{"compound": "Cs₃Na₃MnCl₈ (cesium sodium manganese chloride)", "space_group": "R3̄m", "method": "r²SCAN+U+rVV10", "m(Mn) [μ_B]": 4.54}